Computed values

crystal; symmetry; theory; vacuum work function [eV]
SnYZn (0001); P63/mmc, no. 194; r²SCAN; 2.16